Compound, Symmetry, Functional, Result
orthorhombic GePd₂Tb, No. 62, r²SCAN, mean interband ε2 from 800 to 2500 nm 31
Cu10Te4S13, Cm, r²SCAN + SOC, valence spin splitting 0.00 meV; valence spin splitting coefficient α 0.07 eV Å; conduction spin splitting 5 meV; conduction spin splitting coefficient α 0.09 eV Å